Calculated properties

Crystal; Symmetry; Case; Method; Remark; Result
tetragonal GeSi3C4; I-42m; -; DFT-HSE06; -; net magnetization 0.00 μB per atom
TiBeSi; P63/mmc; -; DFT-r2SCAN; -; "ρ_ph(300 K) along the most conductive axis 10.58 micro-ohm cm; resistivity anisotropy ρ_max/ρ_min 1.42; phonon contribution to the resistivity at 77 K (Ziman formula, r2SCAN meta-GGA) 0.97 micro-ohm cm; temperature coefficient of the phonon-limited resistivity at 300 K in r2SCAN 0.436 % per K; τ_Drude (300 K, r2SCAN) 32.7 fs; unscreened plasma frequency ω_p from the r²SCAN functional 3.37 eV"
triclinic Ca10Cr4O25P2; P1; -; r2SCAN+U; -; formation enthalpy -2.86 eV/atom
orthorhombic BeSiS3; C222_1; temperature: 300; DFT-HSE06; -; "lattice thermal conductivity along the most conductive direction at 300 K from the Boltzmann transport equation with HSE06 27.37 W/m·K; Tr(κ_L)/3 of the isotope-pure crystal at 300 K from the phonon Boltzmann equation with HSE06 24.07 W/m·K; four-phonon scattering fraction for heat-carrying phonons at 300 K (BTE, HSE06) 5.3 %; cutoff MFP giving half of the total lattice thermal conductivity at 300 K by the BTE with the HSE06 hybrid functional 98.3 nm; κ_ph(300 K) along a from HSE06 Boltzmann transport calculations 26.39 W/m·K; lattice thermal conductivity κ_b at 300 K from HSE06 BTE calculations 16.65 W/m·K"
tetragonal Al9LuTl8Cs2Ge10O40; P-4; -; DFT-HSE06; -; "ε_∞ 2.68; min. optical phonon freq. (Γ point) -19 1/cm; frequency of the highest optical mode at the Γ point (LO–TO splitting included) 979 1/cm"
Cs2HgSnSe4; I-42m; -; r2SCAN+rVV10; -; cell volume per atom 32.9 Å³/atom
trigonal Ag5Zr2B2; P-3m1; -; DFT-r2SCAN; -; cell volume per atom 16.1 Å³/atom
Mg4CuAg3Sb4; I-42m; -; DFT-r2SCAN; -; net magnetization 0.00 μB per atom
trigonal Mo2HgTe2Se2; P-3m1; -; DFT-HSE06; -; theoretical band gap 0.96 eV
rhombohedral Ta4Ti4SrBa3Na4O24; R3m; -; r2SCAN+rVV10; -; "crystal density 6.35 g/cm^3; energy above the convex hull of competing phases 26 meV/atom; cohesive energy E_c 6.56 eV/atom"
tetragonal TaIrO4; I4_1md; -; r2SCANh; -; formation enthalpy -2.10 eV/atom
Cs3CuO3; P21/c; -; r2SCAN+U; -; incompressibility 29 GPa
rhombohedral MgSbB2F11; R3; -; r2SCAN+rVV10; -; formation enthalpy -3.09 eV/atom
rhombohedral InSc3O6; R3; temperature: 900, bands: hse06, carriers: electrons, doping: 19; strained cells' levels (r2SCAN, without spin-orbit coupling); -; electron deformation potential 4.2 eV
Ni3PdPt2O9; P-3; -; r2SCAN+U; -; "crystal density 8.61 g/cm^3; energy above the convex hull of competing phases 7 meV/atom"
triclinic GeSiB2As4O13; P1; -; HSE06, of the electrons alone, at long wavelengths; -; "double refraction 0.148; refractive index 1.544"
monoclinic Hg2PoSe; P2/m; -; r2SCAN+rVV10; -; formation enthalpy -0.12 eV/atom
monoclinic Zn2CdMgP4; P2_1; -; DFT-r2SCAN; -; cell volume per atom 18.9 Å³/atom
CsKAs; P4/mbm; -; r2SCAN+rVV10; -; incompressibility 10 GPa
monoclinic Ir2KO4; P2_1/m; double counting: fixed, bands: r2scan, kelvin: 600; r2SCAN+DMFT at 600 K with a fixed double counting; with mostly assumed scattering; κ_e(600 K) from paramagnetic DMFT 4.5 W/m·K
rhombohedral GaBe8Co; R3m; -; DFT-r2SCAN; -; cell volume per atom 8.7 Å³/atom
rhombohedral Lu2SbTe; R-3m; -; r2SCAN+rVV10; -; "shear modulus 41 GPa; elastic modulus 103 GPa"
rhombohedral W6BeO12; R3; -; r2SCAN, at 300 K with vibrations; -; vibrationally corrected r²SCAN volume at 300 K 12.28 Å³/atom
monoclinic SnCa2GeTe4; Cm; -; G₀W₀@r2SCAN (with r2SCAN's spin-orbit coupling added); -; "theoretical lowest direct G₀W₀ quasiparticle gap including SOC 0.70 eV; lowest direct bandgap relative to the fundamental bandgap (one-shot GW with spin-orbit interaction) 0.00 eV"